First-principles data

HSE06 run on NaYMnWO6 [P21] finished: calculated bandgap energy = 3.27 eV
r2SCAN run on ZrCu5 [F-43m] finished: calculated bandgap energy = 0.00 eV
HSE06 run on Gd₂ZrO₅ [Cmcm] finished: calculated bandgap energy = 5.48 eV
HSE06 run on Zn2SnSiN4 [Pmn21] finished: calculated bandgap energy = 2.59 eV
HSE06 run on Nowotny–Juza LiZnP finished: calculated bandgap energy = 1.87 eV [observed: band gap 2.04 eV (direct)]
r2SCAN run on C36 Laves phase HfZn₂ finished: calculated bandgap energy = 0.00 eV [observed: HfZn2 (cubic Laves, MgCu2 type, Fd-3m): band gap 0 eV (a metal, no gap)]
r2SCAN+rVV10 run on Sc₄C₃ [I4̄3d] finished: calculated bandgap energy = 0.54 eV
HSE06 run on BaHBr [P4/nmm] finished: calculated bandgap energy = 4.18 eV